We ran vdW-DF3-opt2 on TaV2C2 (Immm) (remark: without LO-TO splitting) and found that its top optical phonon is 715 cm-1.
We ran optB88-vdW on LaMo5 (P4/mmm) and found that its density of states within about 0.4 eV of the Fermi level is 1.087 states/eV per atom.
When Sc4Co (I4/m) ((100)-plane biaxial strain: +1%) is calculated with DFT (r2SCAN) (remark: without LO-TO splitting), the top optical phonon is 234 cm-1.
We ran DFT (r2SCAN) on ilmenite-type MgSiO3 (+4.5% [0001] uniaxial strain) and found that its energy relative to the unstrained cell is 18.22 meV/atom and its uniaxial stress, positive in tension is 14.90 GPa.
When SrMgCu2Ag2 (P-3m1) is calculated with PET-OMAD-S (machine-learned potential), the bulk modulus is 56 GPa.
When CuGa3As2Se2 (P-4m2) is calculated with DFT (r2SCAN), the bulk modulus is 71 GPa.
When Nb2W3C2N3 (P3m1) is calculated with DFT (r2SCAN), the computed band gap is 0.00 eV.
When NaLiTa2S4 (P-3m1) is calculated with DFT (r2SCAN), the hole mass (harmonic mean over directions) is 0.574 m_e.
When YWN3 (R3c) (2.5 GPa) is calculated with DFT (r2SCAN) (remark: without LO-TO splitting), the top optical phonon is 997 cm-1.
We ran DFT (r2SCAN) on Cu3CeBi2 (P-3m1) and found that its volume is 21.4 Å³/atom.
When Ti4Ni4In2BiSb (I-4) ((001)-plane biaxial strain: -0.5%) is calculated with HSEsol, the computed smallest direct gap is 0.575 eV, the energy relative to the unstrained cell is 0.716 meV/atom and the mean in-plane stress, positive in tension is -1.387 GPa.
We ran MACE-MPA-0 (machine-learned potential) on YZr3Al8 (R3m) and found that its energy of formation is -0.52 eV/atom.
When Cs2Mg2PAs (P4mm) is calculated with DFT (r2SCAN), the density is 3.858 g/cm³, the mean distance to the nearest neighbour is 2.991 Å, the lattice constant a is 4.574 Å, the lattice constant c is 8.647 Å and the mean distance from the Cs site to its 13 nearest neighbours is 3.879 Å.
We ran DFT (r2SCAN) on β-MoGe2 (I4/mmm) (+1.6% uniaxial strain along [001], other dimensions held) (remark: without LO-TO splitting) and found that its top optical phonon is 253 cm-1.
We ran DFT (r2SCAN) on KLi2PS4 (I-42m) and found that its energy of formation is -1.15 eV/atom.
We ran hybrid DFT (HSE06) on ScCo2Zr (Fm-3m) and found that its computed band gap is 0.00 eV.